DFT results

| Crystal | Symmetry | Functional | Computed band gap [eV] |
|---|---|---|---|
| NiGe | P4/nmm | DFT-HSE06 | 0.0 |